{"compound": "pristine tungsten (110) substrate", "system": "surface W atom (bonded to 10 W, and to O of the adsorbate; 0.1 Å above the adsorbate-free surface's top heavy atom; one of 4 alike) beside reacted BuPO3H2 (split into C4H10O2P (on W) and OH (on W)), areal coverage of 0.67 per square nanometer", "method": "PBEsol ΔSCF on r²SCAN+rVV10 geometries", "remark": "its lab check passed, but had no case like this; other products may be lower", "core-level W 4f7/2 binding energy (from the Fermi level, calibrated to one measured line) [eV]": 31.38, "core-level W 4f7/2 binding-energy shift (relative to the substrate's own line) [eV]": -0.02}
{"compound": "hydroxylated (1̄11) surface of monoclinic HfO₂ with 2.3 terminal and 2.3 bridging OH groups per nm²", "system": "W atom (bonded to 6 Cl, and to O of the surface) of intact adsorbed WCl6, areal coverage of 0.76 per square nanometer", "method": "HSE06 ΔSCF on r²SCAN+rVV10 geometries", "remark": "its lab check passed, but had no case like this; its calibration, in a metal, may not carry over; at best metastable, as a reacted form is lower; a bond of the surface opens; less sure, as electrons probably drifted into a level that the hole pulls down; less sure for a transition metal in a compound", "core-level W 4f7/2 binding energy (from the vacuum level of the adsorbate-free surface, calibrated to one measured line) [eV]": 41.44}